Calculated properties

| Crystal | Space group | Case | Method | Result |
|---|---|---|---|---|
| SrIrCuZn | R3m | -1.5% uniaxial strain along [1-100] | r2SCAN | unit cell dimension a 4.280 Å; lattice parameter c 15.78 Å; density ρ 8.050 g/cc; ⟨d_NN⟩ 2.587 Å; distance from strontium to the closest atom in its first coordination shell 2.908 Å; longest Sr–neighbour distance in the first coordination sphere 3.754 Å |
| Ba2Au2Sn | Immm | ε_biax = +3% in the (100) plane, all other strains zero | r²SCAN+SOC | calculated E_gap 0.00 eV |